Simulation summary

Cl substituting for Co at the coincidence interface of Si-terminated CoSi2(111) with Ta-terminated WC-type TaN(0001), solute coverage 1 atom per 0.86 nm², 7:12 coincidence cell, 10.9° rotation, TaN strained -2.2% and -2.2%; DFT (r2SCAN) (remark: not checked against measurements; an idealized interface, with no sites tried inside the TaN; the conductor would break within itself first); substitutional-solute segregation energy to the CoSi₂ fracture surface from bulk CoSi₂ (negative for favorable segregation) -4.05 eV